DFT results

[HSE] an O vacancy with added H near the interface of amorphous HfO2 on amorphous InGa3Zn2O8, 0.2 Å into the amorphous HfO2 from interface 1 (remark: one site in one model; shallow levels aren't counted; the passivant doesn't stay bonded at the defect; its depth differs with its charge): most stable charge state over the full EF range of the a-InGa3Zn2O8 bandgap = 3 e
[ωB97M-V/SMD//B3LYP-D4 with no outer waters] neutral complex [Cd(H2O2)(OH)2(H2O)2] in water, distorted square pyramidal, singlet, ligand bound by 1 OH, protonated at O and coordinated O; ligand, in any protonation state: peroxide: Wiberg bond order from Cd to the ligand's OH = 0.04, lowest Cd–OH Wiberg bond index = 0.24, Cd–OH Wiberg bond order (highest value) = 0.29, Cd–OH2 Wiberg bond index = 0.07